Simulation summary

At the r2SCAN+rVV10 level, perovskite BaTiO3 with 2 K for Ba and 2 Nb for Ti in 8 formula units (one quasi-random cell, stress-free, space group Cm, pseudocubic axes a ≤ b ≤ c) (remark: not checked against measurements; includes local shifts around the defects) shows a mean Ti polar displacement ⟨ua⟩ of 0.075 Å, an avg. Ti polar shift ∥ b of 0.075 Å and a mean Ti polar displacement along the c axis of 0.153 Å.
According to hybrid DFT (HSE06), Cl_O in amorphous In-Ga oxide (In:Ga = 1:2) (at the oxygen site whose three bonds to gallium measured 1.86, 1.87 and 2.06 Å before defect formation) (remark: a learned potential made the glass; not checked against measurements; one site in one model; includes a lasting rearrangement of the glass) has a Fermi level, counted upwards from the conduction band minimum, at which the ion takes two electrons and parts into a neutral O vacancy and a distant ion (charge +1) of 0.85 eV.